With hybrid DFT (HSE06), we obtain for vanadium substituting for Zr in monoclinic ZrO₂ [P2₁/c] (charge +2, spin 1/2, about C1 symmetry, nucleus: O with 1 V at 1.85 Å and 3 Zr at 2.32 to 2.89 Å, 2.42 Å from the atom with the most spin) (remark: a lower, rearranged state exists) an isotropic ¹⁷O hyperfine coupling a of -23.9 MHz, an axial ¹⁷O hyperfine coupling b (A∥ = a + 2b) of -19.0 MHz, a quadrupole coupling eQVzz/h of ¹⁷O of 2.25 MHz, a field-gradient asymmetry η of 0.55, a net spin on the atom (in its Voronoi cell) of 0.117 electrons and a net s spin on the atom (in its PAW sphere) of 0.004 electrons.